DFT results

pristine copper (111) substrate, surface Cu atom (bonded to 9 Cu, and to W of the adsorbate; 0.1 Å below the adsorbate-free surface's top heavy atom; one of 2 alike) beside the adsorbed product of the step W(CO)5* → W(CO)4* + CO* (earlier: W(CO)6 dissociates at its bond to CO), at a coverage of 1.14/nm²; RPBE ΔSCF on r2SCAN+rVV10 geometries (remark: its lab check passed, but had no case like this; the product may have lower forms); Cu 2p3/2 BE (vs. E_F, one-point calibration to experiment): 932.73 eV; Cu 2p3/2 chemical shift referenced to the substrate's own Cu 2p3/2 line: -0.09 eV